Calculated properties

Q: What does PBEsol give for Ga2 O1 Sc6 in Fm$\bar{3}$m?
A: The density of states within about 0.4 eV of the Fermi level is 0.963 states/eV per atom.

Task: estimate the PBEsol result for Ge4 Ir1 Pt3 Sr2 in P$\bar{4}$m2.
Answer: density of states within about 0.4 eV of the Fermi level 0.443 states/eV per atom

Task: estimate the r2SCAN result for a neutral Ga vacancy in AgGa2Se4 in P-42m (28-atom cell).
Answer: density of states within about 0.4 eV of the Fermi level 0.354 states/eV per atom

Q: What does PBEsol give for Ge2 Ru3 W1 in P4/mmm?
A: The density of states within about 0.4 eV of the Fermi level is 0.497 states/eV per atom.